First-principles data

Q: What does r2SCAN on HSE06 geometries give for Ir at the Ga position in wurtzite GaN (charge +1, spin 1/2, about Cs symmetry, nucleus: Ga with 4 N at 1.93 to 1.94 Å, 3.26 Å from the atom with the most spin, mean of 2 alike)?
A: The e²qQ/h for ⁶⁹Ga is 8.84 MHz and the ∫(ρ↑ − ρ↓) dV over the atom's Voronoi cell is 0.013 electrons.